| compound | space group | system | functional | total energy per atom referenced to zero strain [meV atom⁻¹] | shearing stress [GPa] |
|---|---|---|---|---|---|
| CdZnSSe | P3m1 | +3.38% shear strain between [0001] and [11-20] | Stillinger-Weber (force field) | 2.841 | 1.138 |